compound & case & method & remark & result \\
\hline
gaseous dichlorodioxomolybdenum (MoO2Cl2) & O atom (bonded to Mo; one of 2 alike), isolated molecule & PBEsol ΔSCF on r2SCAN+rVV10 geometries & its lab check passed, but lacked some of these elements & O 1s BE (vs. E_vac, one-point calibration to experiment) 538.47 eV; O 1s binding energy shift relative to O bonded to 2 H in gas-phase H₂O -1.43 eV \\
single zinc solute atom on a substitutional site 2.1 Å below the (0001) surface of ruthenium & - & BEEF-vdW on rescaled rev-vdW-DF2 geometries & the same calculation in rev-vdW-DF2 missed its lab check on pure metals & E_sub (Zn replacing Ru, solid Zn and Ru as references) 0.39 eV; energy of the impurity at this site relative to the same kind of site 4.2 Å deep (negative means more stable here) -0.03 eV \\
gaseous Zr(OMe)3(OiPr) & - & PBE0-D3(BJ) & - & μ 0.20 D; ε_HOMO -7.47 eV; computed ΔE_HOMO-LUMO 7.19 eV; ZPE 581.6 kJ mol⁻¹; standard molar entropy at 298 K 591 J/(mol K); harmonic ν̃ of the most intense IR band 1214 cm⁻¹ \\
gaseous LaBr2(NH2) & name: amidodibromolanthanum & ωB97M-V//ωB97X-D3(BJ) & not checked against measurements & IP_vert 9.65 eV; IE_ad 8.70 eV; electron affinity (vertical) 0.86 eV; AEA 0.97 eV; vertical detachment energy (VDE) of the anion 1.06 eV \\
loss of one H atom from adsorbed HN(CH₃)₂ to the Rh(111) surface, leaving CH₃NHCH₂* and H* & - & RPBE//rev-vdW-DF2 & - & activation barrier relative to the adsorbed reactant 0.87 eV; ETS − E(gas-phase reactant) 0.45 eV \\
clean (1̄11)-oriented monoclinic HfO₂ surface & surface O atom (bonded to 2 Hf, and to Mo of the adsorbate; 0.2 Å above the adsorbate-free surface's top heavy atom) beside intact adsorbed MoO2Cl2, adsorption density 0.76 nm⁻² & HSE06 ΔSCF on r2SCAN+rVV10 geometries & its lab check passed, but had no case like this & EB(O 1s) (adsorbate-free surface E_vac = 0, calibrated to one experimental line) 535.82 eV; O 1s core-level shift with respect to the substrate line 0.33 eV \\
bare W(110) & HfCl4 adsorbed on a full inhibitor layer of p-toluidine (bound by toluidine → C7H8N* + ½ H2; 2.0 per nm²), 1.48 nm² cell & r2SCAN+rVV10 & not checked against measurements & energy of molecular adsorption, with negative values meaning bound -1.40 eV \\
gaseous SiMe2F(NHSiMe3)⁺ & doublet, cation of: fluorodimethyl(trimethylsilylamino)silane & ωB97X-D3(BJ) & - & unpaired spin population on fluorine from Hirshfeld analysis 0.00; Hirshfeld spin population on the trimethylsilylamido ligand 0.89 \\